With MACE-MPA-0 (machine-learned potential), we obtain for tetragonal FeCo a Γ-point frequency of the computational cell's topmost phonon branch of 275.2 cm-1.
Calculations on tetragonal MnFeZn4 (space group P4/mmm, No. 123) with PBEsol+DMFT yield a largest screened d-shell local moment in the paramagnetic phase of 2.740 μ_B and an instantaneous d-shell moment (maximum over sites) of 3.073 μ_B.